DFT results

Crystal & Symmetry & Theory & Remark & Magnetic moment [μB per atom] \\
\hline
Ag₃AuIn₂(SO₄)₆ & #12 & r2SCANh & - & 0.0 \\
Nb3As2S2 & P63/mmc & r²SCAN & - & 0.0 \\
NaPd₂GaSe₄ & #129 & HSE & - & 0.0 \\
ordered In₀.₂₅Ga₀.₇₅Te & #143 & r2SCAN+rVV10 & - & 0.0 \\
CsY₁₀O₁₀ & #139 & r2SCAN+rVV10 & - & 0.0 \\
Ca2AlNbO6 & R-3 & r²SCAN & - & 0.0 \\
Al₃₅N₃₆H₃ & #156 & r²SCAN & - & 0.0 \\
1T-PtTe₂ & - & r2SCAN+D4 & - & 0.0 \\
Ga2AlSe3 & P-31m & r2SCAN+rVV10 & - & 0.0 \\
Ta₃₆TlSi₁₇C₁₈ & #187 & r²SCAN & - & 0.0 \\
Mn3Ti2N5 & I4/mmm & r²SCAN & - & 0.0 \\
K₃₁Ga₁₁Te₁₂ & #143 & r²SCAN & - & 0.0 \\
K₃NaCu₄Se₄ & #164 & optB86b-vdW & - & 0.0 \\
Cs₂S & #166 & r2SCAN+rVV10 & - & 0.0 \\
ZrCo & Cmcm & r2SCAN+rVV10 & - & 0.0 \\
Ni₂Pd₆CuAu₃Al₆ & #38 & r²SCAN & - & 0.0 \\
CsCuS & #63 & rev-vdW-DF2 & - & 0.0 \\
Y₂SiPoO₄ & #57 & r²SCAN & - & 0.0 \\
Ta₄InC₃ & #194 & r²SCAN & - & 0.0 \\
CsNi₂B₂ & #14 & r²SCAN & - & 0.0 \\
HfTa₂C₃ & #59 & r²SCAN & - & 0.0 \\
Ag₁₁CuV₁₂F₇₂ & #10 & r²SCAN & the magnetic order is undecided & 0.0 \\
La₃BiO₃ & #58 & r²SCAN & - & 0.0 \\
Cu₅Al & #189 & r²SCAN & - & 0.0 \\
BeGeN₂ & #26 & HSE & - & 0.0 \\
LuV₆S₈ & #10 & r²SCAN & - & 0.0 \\
PbMg₃₉O₄₀ & #2 & r²SCAN & - & 0.0 \\
CsSc₄B₆O₂ & #166 & r2SCAN+rVV10 & - & 0.0 \\
In7Ga24IrO48 & P1 & HSE & - & 0.0 \\
Cu₂Ni₄(TeO₆)(TeO₃)₂ & #18 & r2SCAN+U & - & 0.0 \\
CaNd₂Os₃Si₉ & #107 & r²SCAN & 4f moments left out & 0.0 \\
KSc3O5 & P-6m2 & r²SCAN & - & 0.0 \\